Simulation summary

GGA-PBE gives orthorhombic W3TeO12 (Pmmm) (remark: doubtful) an energy of formation of -1.73 eV per atom.
PBE+D2 predicts that trigonal Al2AsSb (P3m1) (remark: doubtful: it includes the strain energy of another functional's geometry) has an energy of formation of -0.25 eV per atom.
GGA-PBE predicts that orthorhombic KBiHf2O6 (Amm2) (remark: doubtful: it includes the strain energy of another functional's geometry) has an energy of formation of -2.70 eV per atom.
PET-OMat-S (machine-learned potential) predicts that orthorhombic InGa5PSb5 (Pmm2) has an energy of formation of -0.14 eV per atom.
GGA-PBEsol gives orthorhombic BAlNSb (Pmm2) an energy of formation of -0.06 eV per atom.
GGA-PBE predicts that Co2Ni2ZnSn11 (P2/m) has an energy of formation of 0.07 eV per atom.
GGA-PBEsol gives tetragonal MnAl3N (P4/mmm) (remark: doubtful) an energy of formation of -0.10 eV per atom.
PET-OMat-S (machine-learned potential) gives rhombohedral AgVP2 (R-3m) an energy of formation of -0.17 eV per atom.